Calculated properties

- clean TiN(100), reaction ZrCp(NMe2)3 → Zr(C5H5)(NMe2)2* + NMe2* (ZrCp(NMe2)3 = (cyclopentadienyl)tris(dimethylamido)zirconium), slab cell with a surface area of 1.16 nm²: rev-vdW-DF2//r²SCAN+rVV10 (remark: r2SCAN+rVV10 missed its lab check on barriers; a higher saddle may lie on the way; a structure isn't fully relaxed; crowded by its periodic images) E_a from the adsorbed state 0.81 eV, transition-state energy referenced to the reactants at infinite separation -1.13 eV